Calculated properties

Compound & Space group & System & Method & Remark & Result \\
\hline
Ti5TaCo4 & P4/mmm & (110) surface, 4.2 Å film & EAM (force field) & - & surface energy 1.7 J/m2 \\
GaCu$_2$Y$_2$ & No. 71 & (100)-oriented surface, 8.2 Å thick film & BEEF-vdW & doubtful: it includes the strain energy of another functional's geometry & surface energy 1.2 J/m2 \\
Ni$_3$CoFe$_2$ & No. 65 & (010)-oriented surface, 10.4 Å thick film & r2SCAN+rVV10 & - & surface energy 2.9 J/m2 \\
CoMn2S4 & C2/m & - & DFT (PBEsol) & not the ground state & Poisson's ratio (Hill average) 0.212; longitudinal speed of sound in a polycrystal 6.515 km/s; transverse speed of sound in a polycrystal 3.936 km/s; elastic Debye temperature 551.1 K \\
Ti2RuAu & P4/mmm & Zr substituting for Ti, 1 in 16 & HSE06 hybrid DFT & doubtful: the cells may differ in a second way, such as a distortion that only some of them made, so their differences needn't come from the stated change & substitution energy -0.1 eV \\
ordered TiIn$_{0.5}$Ga$_{0.5}$ & No. 123 & - & DFT (PBEsol) & - & density of states within about 0.4 eV of the Fermi level 0.751 states/eV per atom \\
ordered Pb$_2$SnSe$_{0.5}$Te$_{2.5}$ & No. 156 & Ge atom occupying a Pb lattice site (site 4 of 4), 1-in-12 replacement & HISS+SOC & - & calculated widest gap near the Fermi level 0.543 eV; calculated gap between filled and empty levels 0.543 eV \\
Hf3AlN & Cmcm & - & DFT-LDA & - & energy of formation -1.2 eV/atom \\
CuMnY$_2$C & No. 123 & - & r2SCAN meta-GGA & not the ground state & lattice constant a 4.948 Å; lattice constant c 3.847 Å \\
K2Ag2GeS4 & Fddd & (001) surface, 5.2 Å film & HSE06 hybrid DFT & - & surface energy 0.2 J/m2 \\
AlAu$_2$Ca$_2$ & No. 15 & (100)-oriented surface, 9.8 Å thick film & HSE06 hybrid DFT & - & calculated band gap 0.0 eV \\
Pt$_3$Co$_8$ & No. 12 & (100)-oriented surface, 7.8 Å thick film & r2SCAN+rVV10 & - & work function 4.6 eV \\